{"formula": "CIAs", "sg": "Pmmn", "xc": "HSE06+D3", "average electron effective mass [mₑ]": 0.75}
{"formula": "ordered Cd3BeSe2.5Te1.5", "sg": "P3m1", "xc": "r²SCAN", "average electron effective mass [mₑ]": 0.12}
{"formula": "ordered CsSrAs0.5Sb0.5", "sg": "P4mm", "xc": "SCAN+rVV10", "average electron effective mass [mₑ]": 0.25}
{"formula": "red lead", "sg": "Pbam", "case": "+1% uniaxial strain along [100]", "xc": "r²SCAN", "average electron effective mass [mₑ]": 0.54}
{"formula": "RbKSrCr2O8", "sg": "R3m", "case": "+4.5% biaxial strain in the (0001) plane", "xc": "HSE", "average electron effective mass [mₑ]": 2.74}
{"formula": "Mg2SnSe4", "sg": "I-42m", "xc": "WC", "average electron effective mass [mₑ]": 0.22}
{"formula": "MgC2", "sg": "P42/mnm", "case": "+3% biaxial strain in the (100) plane", "xc": "HSE", "average electron effective mass [mₑ]": 0.43}
{"formula": "In5AlP6", "sg": "Pm", "case": "+2.25% biaxial strain in the (010) plane", "xc": "GGA-PBEsol", "average electron effective mass [mₑ]": 0.06}
{"formula": "NaSrPbNbO6", "sg": "F-43m", "xc": "BEEF-vdW", "average electron effective mass [mₑ]": 0.28}
{"formula": "Al6N5Sb", "sg": "R3", "xc": "r²SCAN", "average electron effective mass [mₑ]": 0.24}
{"formula": "aluminum monosulfide", "sg": "Pnnm", "xc": "TASK", "average electron effective mass [mₑ]": 0.95}
{"formula": "Tl2Rb2TeSe", "sg": "C2/c", "xc": "GGA-PBEsol", "average electron effective mass [mₑ]": 0.44}